formula  symmetry  case  theory  result
NiAg₆Al  P4/mmm, tetragonal  -  r²SCAN+rVV10  DOS within ~0.2 eV of EF 0.410 states/eV per atom
WRhNi₂  I4/mmm, tetragonal  -1.5% biaxial strain in the (100) plane  HSE06  calculated band gap 0.00 eV